Computed values

When hexagonal InTe (space group P63/mmc, #194) is calculated with PBEsol+D3(BJ), the lowest optical phonon at the zone centre (negative if imaginary) is 26.26 cm⁻¹.
We ran DFT-PBEsol on rhombohedral SnCuO3 (space group R32, #155) and found that its lowest optical phonon at the zone centre (negative if imaginary) is 93.64 cm⁻¹.
We ran DFT-PBE on K2Be2AsP (space group P-6m2) (remark: doubtful) and found that its lowest optical phonon at the zone centre (negative if imaginary) is -83.83 cm⁻¹.
When Cd2SeTe (space group R3m) (+1.2% biaxial strain in the (0001) plane) is calculated with PET-OMat-S+D3(BJ) (machine-learned potential), the lowest optical phonon at the zone centre (negative if imaginary) is 27.03 cm⁻¹.
We ran DFT-PBEsol on hexagonal AlGaIn2Se6 (space group P-6m2, #187) and found that its lowest optical phonon at the zone centre (negative if imaginary) is -121.7 cm⁻¹.
When tetragonal GaMnCu2Te4 (space group I-4, #82) is calculated with PET-OMat-S (machine-learned potential), the lowest optical phonon at the zone centre (negative if imaginary) is 52.78 cm⁻¹.
When tetragonal In2CaSe4 (space group I-4, #82) is calculated with PET-MAD-S 1.6+D3(BJ) (machine-learned potential), the lowest optical phonon at the zone centre (negative if imaginary) is 72.07 cm⁻¹.
We ran DFT-PBEsol on tetragonal K3Cl2Br (space group I4/mmm, #139) and found that its lowest optical phonon at the zone centre (negative if imaginary) is 39.61 cm⁻¹.
When a 2D sheet of PbSe is calculated with PET-MAD-S 1.6 (machine-learned potential), the lowest optical phonon at the zone centre (negative if imaginary) is 25.60 cm⁻¹.
We ran MACE-MPA-0 (machine-learned potential) on orthorhombic AlYLa2O6 (space group Amm2, #38) and found that its lowest optical phonon at the zone centre (negative if imaginary) is 87.85 cm⁻¹.
We ran PET-OMat-S (machine-learned potential) on wurtzite CuCl (space group P63mc, #186) (+3% (0001) biaxial strain, out-of-plane dimension fixed) and found that its lowest optical phonon at the zone centre (negative if imaginary) is 34.97 cm⁻¹.
When SiGe (space group R-3m) is calculated with DFT-PBE, the lowest optical phonon at the zone centre (negative if imaginary) is 77.79 cm⁻¹.
When trigonal GaInCu2O4 (space group P-3m1, #164) (under uniaxial strain of -1.2% in the [1-100] direction) is calculated with DFT-PBEsol, the lowest optical phonon at the zone centre (negative if imaginary) is 41.28 cm⁻¹.
We ran DFT (LDA) on SnSi7 (space group R3) (at 6 GPa) and found that its lowest optical phonon at the zone centre (negative if imaginary) is 57.20 cm⁻¹.
We ran PET-MAD-S 1.6 (machine-learned potential) on trigonal ordered Ga0.5Al0.5P (space group P3m1, #156) (under uniaxial strain of +0.8% in the [0001] direction) and found that its lowest optical phonon at the zone centre (negative if imaginary) is 98.32 cm⁻¹.
We ran DFT-PBEsol on hexagonal CuTi (space group P-6m2, #187) and found that its lowest optical phonon at the zone centre (negative if imaginary) is 120.2 cm⁻¹.